First-principles data

Within r2SCAN on HSE06 geometries, a Rh_Hf center in monoclinic HfO2 (space group P21/c) (charge 0, spin 1/2, about C1 symmetry, nucleus: Hf with 7 O at 2.04 to 2.25 Å, 3.85 Å from the atom with the most spin) (remark: hardly checked against measurements for such a metal; the isotropic part lacks core polarization) is found to have an isotropic component of the ¹⁷⁷Hf hyperfine tensor of 4.34 MHz and a ¹⁷⁷Hf anisotropic hyperfine parameter b (A∥ = a + 2b) of 1.13 MHz.